one Au atom on substrate-free monolayer 1H-MoSe$_2$ with one vacant Mo site; HSE06+rVV10 on r2SCAN+rVV10 geometries (remark: not checked against measurements; leaving the opening costs more); barrier to cross the sheet from its landing position: 0.01 eV
one Fe atom on free-standing monolayer GaSe with one Se vacancy in the upper face; RPBE on r2SCAN+rVV10 geometries (remark: not checked against measurements; a trap on the path costs more to leave; from below, a trap on the path costs more to leave; leaving the opening costs more); energy barrier for penetration through the sheet from above, measured from the landing site: 1.06 eV; E$_b$(bottom→top) through the sheet, referenced to the landing site: 0.31 eV
one Mo atom on free-standing pristine monolayer h-BN, at 4% biaxial tension; rev-vdW-DF2 on r2SCAN+rVV10 geometries (remark: not checked against measurements; assumes that the spin changes freely); barrier to cross the sheet from its landing position: 3.76 eV
one Y atom on free-standing monolayer 1H-MoSe2 with two Se vacancies, one in each face and as close as they can be; RPBE on r2SCAN+rVV10 geometries (remark: not checked against measurements; leaving the opening costs more); barrier to cross the sheet from its landing position: 2.96 eV